Simulation summary

Compound & Space group & Case & Theory & Remark & Result \\
\hline
one Sc atom on free-standing graphene with a divacancy whose 4 rim atoms are replaced by N & - & - & r2SCAN+rVV10 & this method missed its lab check & binding energy at the most stable site, relative to the free atom (positive = bound) 8.63 eV; transition-state energy for penetration relative to the free atom -7.57 eV; E_f at the lowest-energy site (μ_Sc = bulk Sc) -4.43 eV; energy of the penetration transition state referenced to bulk Sc -3.38 eV; energy at the most stable site relative to an adatom on the pristine sheet -7.07 eV; E_TS for penetration vs. adatom on the pristine sheet -6.02 eV \\
isolated Ta atom on a suspended pristine 1T-HfS2 monolayer & - & - & RPBE on r2SCAN+rVV10 geometries & the same calculation in r2SCAN+rVV10 missed its lab check; may not be converged & binding energy at the most stable site, relative to the free atom (positive = bound) 4.68 eV; transition-state energy for penetration relative to the free atom -2.29 eV \\
one Ga adatom on free-standing monolayer h-BN with a four-atom hole (one N and its three neighbours) whose 6 rim atoms are replaced by O & - & - & RPBE on r2SCAN+rVV10 geometries & the same calculation in r2SCAN+rVV10 missed its lab check & binding energy at the most stable site, relative to the free atom (positive = bound) 0.01 eV; transition-state energy for penetration relative to the free atom 0.88 eV; energy at the most stable site relative to an adatom on the pristine sheet -0.08 eV; E_TS for penetration vs. adatom on the pristine sheet 0.80 eV \\
single Cr atom on freestanding graphene containing a C monovacancy at 4% biaxial tension & - & - & HSE06+rVV10 on r2SCAN+rVV10 geometries & the same calculation in r2SCAN+rVV10 missed its lab check & binding energy at the most stable site, relative to the free atom (positive = bound) 6.61 eV; transition-state energy for penetration relative to the free atom -4.92 eV; energy at the most stable site relative to an adatom on the pristine sheet -6.18 eV; E_TS for penetration vs. adatom on the pristine sheet -4.50 eV \\
one Al atom on free-standing monolayer 1T-HfSe2 with two Se vacancies, one in each face and as close as they can be & - & - & HSE06+rVV10 on r2SCAN+rVV10 geometries & the same calculation in r2SCAN+rVV10 missed its lab check; the empty opening is metastable & binding energy at the most stable site, relative to the free atom (positive = bound) 3.07 eV; transition-state energy for penetration relative to the free atom -2.51 eV; energy at the most stable site relative to an adatom on the pristine sheet -0.74 eV; E_TS for penetration vs. adatom on the pristine sheet -0.19 eV \\
single Mo adatom on free-standing pristine monolayer 1H-MoS2 under 4% biaxial tensile strain & - & - & HSE06+rVV10 on r2SCAN+rVV10 geometries & the same calculation in r2SCAN+rVV10 missed its lab check & binding energy at the most stable site, relative to the free atom (positive = bound) 3.29 eV \\
one Ni atom on free-standing graphene bearing a double vacancy with 4 rim substitutions alternating between N and O & - & - & rev-vdW-DF2 on r2SCAN+rVV10 geometries & the same calculation in r2SCAN+rVV10 missed its lab check & binding energy at the most stable site, relative to the free atom (positive = bound) 4.09 eV; energy at the most stable site relative to an adatom on the pristine sheet -2.58 eV \\
Cu & Fm-3m & substitutional Ru-S pair (both on Cu sites), 108-site supercell, pair separation 2.30 Å, lattice-site separation 2.53 Å, 4 common host neighbors & RPBE on rescaled r2SCAN geometries & the same calculation in r2SCAN missed its lab check on indium's pairs in Cu and Ag & pair binding energy (positive when binding is favorable) 0.203 eV \\
single Y atom on freestanding monolayer h-BN with a tetravacancy (one N and its three nearest neighbours missing) & - & - & rev-vdW-DF2 on r2SCAN+rVV10 geometries & the same calculation in r2SCAN+rVV10 missed its lab check & binding energy at the most stable site, relative to the free atom (positive = bound) 12.03 eV; transition-state energy for penetration relative to the free atom -12.02 eV; energy at the most stable site relative to an adatom on the pristine sheet -11.45 eV; E_TS for penetration vs. adatom on the pristine sheet -11.45 eV \\
one Cd atom on free-standing monolayer h-BN with a single B vacancy whose 3 rim atoms are replaced by O & - & - & rev-vdW-DF2 on r2SCAN+rVV10 geometries & the same calculation in r2SCAN+rVV10 missed its lab check & binding energy at the most stable site, relative to the free atom (positive = bound) 0.13 eV; transition-state energy for penetration relative to the free atom 4.61 eV; energy at the most stable site relative to an adatom on the pristine sheet 0.00 eV; E_TS for penetration vs. adatom on the pristine sheet 4.74 eV \\
1H-MoSe2 monolayer, free-standing, with one top-side Se point vacancy and one Hf atom & - & - & r2SCAN+rVV10 & this method missed its lab check & binding energy at the most stable site, relative to the free atom (positive = bound) 6.90 eV; E_f at the lowest-energy site (μ_Hf = bulk Hf) -0.22 eV; energy at the most stable site relative to an adatom on the pristine sheet -4.59 eV \\
one Ni atom on free-standing monolayer 1H-TaS2 with one S vacancy in the upper face & - & - & rev-vdW-DF2 & the same calculation in r2SCAN+rVV10 missed its lab check & binding energy at the most stable site, relative to the free atom (positive = bound) 4.44 eV; transition-state energy for penetration relative to the free atom -2.32 eV; E_f at the lowest-energy site (μ_Ni = bulk Ni) 0.44 eV; energy of the penetration transition state referenced to bulk Ni 2.55 eV; energy at the most stable site relative to an adatom on the pristine sheet -0.13 eV; E_TS for penetration vs. adatom on the pristine sheet 1.98 eV \\
Cu single atom on pristine 1H-phase WSe2 monolayer, free-standing & - & - & RPBE on r2SCAN+rVV10 geometries & the same calculation in r2SCAN+rVV10 missed its lab check & binding energy at the most stable site, relative to the free atom (positive = bound) 0.45 eV; transition-state energy for penetration relative to the free atom 2.22 eV \\
single Mn atom on freestanding graphene containing a C monovacancy at 6% biaxial tension & - & - & RPBE on r2SCAN+rVV10 geometries & the same calculation in r2SCAN+rVV10 missed its lab check & binding energy at the most stable site, relative to the free atom (positive = bound) 6.68 eV; transition-state energy for penetration relative to the free atom -5.74 eV; energy at the most stable site relative to an adatom on the pristine sheet -6.48 eV; E_TS for penetration vs. adatom on the pristine sheet -5.54 eV \\
single Mg atom on freestanding monolayer h-BN with a tetravacancy (one B and its three nearest neighbours missing) & - & - & rev-vdW-DF2 on r2SCAN+rVV10 geometries & the same calculation in r2SCAN+rVV10 missed its lab check & binding energy at the most stable site, relative to the free atom (positive = bound) 0.20 eV; transition-state energy for penetration relative to the free atom 0.81 eV; energy at the most stable site relative to an adatom on the pristine sheet -0.05 eV; E_TS for penetration vs. adatom on the pristine sheet 0.96 eV \\
one Pb atom on free-standing graphene with a four-atom hole (one C and its three neighbours) & - & - & rev-vdW-DF2 on r2SCAN+rVV10 geometries & the same calculation in r2SCAN+rVV10 missed its lab check & binding energy at the most stable site, relative to the free atom (positive = bound) 2.06 eV; transition-state energy for penetration relative to the free atom 0.50 eV; energy at the most stable site relative to an adatom on the pristine sheet -1.59 eV; E_TS for penetration vs. adatom on the pristine sheet 0.97 eV \\
single Mn atom on free-standing monolayer 1H-MoSe2 with a single Mo vacancy & - & - & HSE06+rVV10 on r2SCAN+rVV10 geometries & the same calculation in r2SCAN+rVV10 missed its lab check & binding energy at the most stable site, relative to the free atom (positive = bound) 7.13 eV; energy at the most stable site relative to an adatom on the pristine sheet -6.46 eV \\
one Mo atom on free-standing monolayer 1H-MoSe2 with O in place of one Se of the upper face & - & - & HSE06+rVV10 on r2SCAN+rVV10 geometries & the same calculation in r2SCAN+rVV10 missed its lab check & binding energy at the most stable site, relative to the free atom (positive = bound) 2.59 eV; transition-state energy for penetration relative to the free atom -0.48 eV; energy at the most stable site relative to an adatom on the pristine sheet -1.57 eV; E_TS for penetration vs. adatom on the pristine sheet 0.53 eV \\
isolated Mn atom on a suspended pristine InSe monolayer & - & - & RPBE on r2SCAN+rVV10 geometries & the same calculation in r2SCAN+rVV10 missed its lab check & binding energy at the most stable site, relative to the free atom (positive = bound) 0.94 eV \\
one Sb atom on free-standing monolayer 1T-TiS2 with two S vacancies, one in each face and as close as they can be & - & - & RPBE on r2SCAN+rVV10 geometries & the same calculation in r2SCAN+rVV10 missed its lab check; includes a lasting relaxation of the sheet; the empty opening is metastable & binding energy at the most stable site, relative to the free atom (positive = bound) 1.58 eV; transition-state energy for penetration relative to the free atom -0.47 eV; energy at the most stable site relative to an adatom on the pristine sheet -0.39 eV; E_TS for penetration vs. adatom on the pristine sheet 0.72 eV \\
Al & Fm-3m & Ru_Al–F_Al pair (with F off-center), 108-site supercell, pair separation 3.42 Å, lattice-site separation 2.82 Å, 1 common host neighbor, F coordinated by 3 Al & RPBE on rescaled r2SCAN geometries & the same calculation in r2SCAN missed its lab check on indium's pairs in Cu and Ag; takes r2SCAN's k-mesh correction, which is too large for this functional; may include binding to the vacancy beside F; may not be converged with the k-mesh & pair binding energy (positive when binding is favorable) 0.065 eV \\
single K atom on unsupported 1H-phase WS2 monolayer with one substitutional O at an upper-face S site & - & - & rev-vdW-DF2 on r2SCAN+rVV10 geometries & the same calculation in r2SCAN+rVV10 missed its lab check & binding energy at the most stable site, relative to the free atom (positive = bound) 1.61 eV; transition-state energy for penetration relative to the free atom 9.22 eV; energy at the most stable site relative to an adatom on the pristine sheet -0.43 eV; E_TS for penetration vs. adatom on the pristine sheet 10.40 eV \\
single Co atom on freestanding 1H-phase WS2 monolayer with two S vacancies on opposite faces at nearest sites & - & - & rev-vdW-DF2 on r2SCAN+rVV10 geometries & the same calculation in r2SCAN+rVV10 missed its lab check & binding energy at the most stable site, relative to the free atom (positive = bound) 3.59 eV; transition-state energy for penetration relative to the free atom -1.29 eV; energy at the most stable site relative to an adatom on the pristine sheet -1.09 eV; E_TS for penetration vs. adatom on the pristine sheet 1.21 eV \\
one Co atom on free-standing pristine graphene, at 2% biaxial tension & - & - & RPBE on r2SCAN+rVV10 geometries & the same calculation in r2SCAN+rVV10 missed its lab check & binding energy at the most stable site, relative to the free atom (positive = bound) 0.44 eV; transition-state energy for penetration relative to the free atom 6.31 eV \\
one nickel atom on an unsupported 1T-phase PtSe2 monolayer with one selenium vacancy on the upper side & - & - & r2SCAN+rVV10 & this method missed its lab check & binding energy at the most stable site, relative to the free atom (positive = bound) 4.67 eV; transition-state energy for penetration relative to the free atom -3.43 eV; E_f at the lowest-energy site (μ_Ni = bulk Ni) 0.18 eV; energy of the penetration transition state referenced to bulk Ni 1.42 eV \\
one Mg atom on free-standing monolayer 1H-WSe2 with a vacancy of one W and all its six Se neighbours & - & - & HSE06+rVV10 on r2SCAN+rVV10 geometries & the same calculation in r2SCAN+rVV10 missed its lab check; the empty opening is metastable & binding energy at the most stable site, relative to the free atom (positive = bound) 4.05 eV; energy at the most stable site relative to an adatom on the pristine sheet -3.75 eV \\
one Cr atom on free-standing monolayer 1H-WS2 with one S vacancy in the upper face & - & - & RPBE on r2SCAN+rVV10 geometries & the same calculation in r2SCAN+rVV10 missed its lab check & binding energy at the most stable site, relative to the free atom (positive = bound) 2.08 eV; transition-state energy for penetration relative to the free atom 2.21 eV; energy at the most stable site relative to an adatom on the pristine sheet -1.54 eV; E_TS for penetration vs. adatom on the pristine sheet 2.75 eV \\
Ta single atom on pristine 1H-phase MoSe2 monolayer, free-standing & - & - & RPBE on r2SCAN+rVV10 geometries & the same calculation in r2SCAN+rVV10 missed its lab check; a lower state that displaces an atom of the sheet isn't counted & binding energy at the most stable site, relative to the free atom (positive = bound) 2.95 eV \\
one Fe atom on free-standing monolayer h-BN with a single B vacancy whose 3 rim atoms are replaced by O & - & - & rev-vdW-DF2 on r2SCAN+rVV10 geometries & the same calculation in r2SCAN+rVV10 missed its lab check & binding energy at the most stable site, relative to the free atom (positive = bound) 0.54 eV; transition-state energy for penetration relative to the free atom 1.08 eV; energy at the most stable site relative to an adatom on the pristine sheet -0.25 eV; E_TS for penetration vs. adatom on the pristine sheet 1.37 eV \\
one palladium atom on an unsupported 1T-phase TiS2 monolayer with one sulfur vacancy on the upper side & - & - & rev-vdW-DF2 on r2SCAN+rVV10 geometries & the same calculation in r2SCAN+rVV10 missed its lab check & binding energy at the most stable site, relative to the free atom (positive = bound) 3.23 eV; transition-state energy for penetration relative to the free atom -2.14 eV; energy at the most stable site relative to an adatom on the pristine sheet 0.18 eV; E_TS for penetration vs. adatom on the pristine sheet 1.27 eV \\
W adatom on a free-standing 1T-SnS2 monolayer with a nearest-neighbour S divacancy across the layer, one vacancy in the top and one in the bottom face & - & - & RPBE on r2SCAN+rVV10 geometries & the same calculation in r2SCAN+rVV10 missed its lab check; a lower state that displaces an atom of the sheet isn't counted & binding energy at the most stable site, relative to the free atom (positive = bound) 5.98 eV; energy at the most stable site relative to an adatom on the pristine sheet -0.78 eV \\
Ag adatom on freestanding h-BN monolayer with a B vacancy, biaxially stretched by 4% & - & - & r2SCAN+rVV10 & this method missed its lab check & binding energy at the most stable site, relative to the free atom (positive = bound) 4.01 eV; transition-state energy for penetration relative to the free atom -2.81 eV; E_f at the lowest-energy site (μ_Ag = bulk Ag) -0.84 eV; energy of the penetration transition state referenced to bulk Ag 0.36 eV; energy at the most stable site relative to an adatom on the pristine sheet -3.69 eV; E_TS for penetration vs. adatom on the pristine sheet -2.49 eV \\